At the r2SCAN-D4//rev-vdW-DF2 level, solid Al2(dmae)2Cl4 (molecular crystal, space group P21/c, Z = 2 in the primitive cell, hypothetical structure based on the Ga analogue) (remark: the same calculation in rev-vdW-DF2 missed its lab check on differences between like compounds; melting and decomposition are ignored; this method overstates metal-organics' vapor pressures, on average over tenfold) shows a common logarithm of the equilibrium vapor pressure in Pa at 25 °C of -7.1, a common logarithm of the equilibrium vapor pressure in Pa at 225 °C of 2.1, a common logarithm of the equilibrium vapor pressure in Pa at 275 °C of 3.3, a common logarithm of the equilibrium vapor pressure in Pa at 325 °C of 4.3 and a subl. temp. (VP = 1 mmHg) of 500 K.

At the HSE06 on r2SCAN geometries level, an In atom (bonded to 5 O; 3.60 Å from the defect) at an O vacancy holding one H (charge +1; as H on metal; the missing O was bonded to 2 In and 1 Zn; nearest metals Zn at 1.8 Å, In at 2.0 Å, In at 2.3 Å, In at 3.3 Å and Zn at 3.5 Å) in amorphous 2:1:3 indium-gallium-zinc oxide (remark: such values missed their lab check, which had only other elements; a learned potential made the glass) shows a ¹¹⁵In C_Q of -145 MHz.

At the RPBE//rev-vdW-DF2 level, the reaction Co(iPr-amd)2* → Co(iPr-amd)* + iPr-amd* on Si-terminated CoSi2(111) (iPr-amd: N,N'-diisopropylacetamidinate) (remark: may be bound too weakly, as this method favours another spin; the barrier may be far too high, as the path may not begin at the reactant's lowest pose; DFT didn't follow the whole path) shows a transition-state energy relative to the gas-phase reactant of 1.45 eV.

At the r2SCAN-D4//ωB97X-D3(BJ) level, the dipolar dissociation (DD) channel e⁻ + WHF₃ → F⁻ + [WHF₂]⁺ + e⁻ (gas phase) (remark: not checked against measurements) shows a reaction threshold energy from thermochemistry at 0 K of 10.50 eV.

According to r2SCAN on r2SCAN+rVV10 geometries, Mg in place of Hf at the 180° domain wall on (010) in polar orthorhombic (Pca21) Hf0.5Zr0.5O2 (with the tetragonal pattern kept and the polar layers in register, cations ordered in planes that alternate along c, charge -2, defect at (0, 0, 0) of the non-polar parent's cell, one defect per 53 Å² of wall, wall moving with oxygen staying in its cation tetrahedron) (remark: not checked against measurements) has an activation energy for motion of an equal area of pristine domain wall of 0.158 eV.

At the TASK on r2SCAN+rVV10 geometries level, wurtzite AlN(0001) sandwiched between short-circuited B-terminated TiB₂(0001) electrodes (8 cation planes in the film, lattice mismatch taken up by straining the AlB₂-type TiB₂, sharp-interface monodomain model) (remark: not checked against measurements) shows an internal electric field along the film normal (positive along the polarization) of 7.7 MV/cm.

At the ωB97X-D3(BJ) level, gaseous SnH2Ph (name: dihydrido(phenyl)tin) shows a ZPE of 2.822 eV.

At the ωB97M-V/SMD//B3LYP-D4 level, the aqueous cleavage of the Si-N bond of Si(NH2)2-NH in the ring Si(NH2)2NH(SiH2NH) (a cluster model of silicon nitride) by OH⁻ (3 further explicit waters, etchant at 1 mol/L, associative path) (remark: this method missed its lab check) shows a reactant-complex free energy at 25 °C, referenced to the free reactants of 31.6 kJ mol⁻¹, a free energy of TS1 (Si–O formation with H transfer) relative to the isolated reactants at 25 °C of 55.1 kJ mol⁻¹, a free energy of the adduct intermediate relative to the isolated reactants at 25 °C of 10.0 kJ mol⁻¹, a ΔG‡ of the second TS (Si–N scission with H transfer, 25 °C) measured from the separated reactants of 15.7 kJ mol⁻¹ and a free energy of the product complex with respect to the isolated reactants at 25 °C of -85.6 kJ mol⁻¹.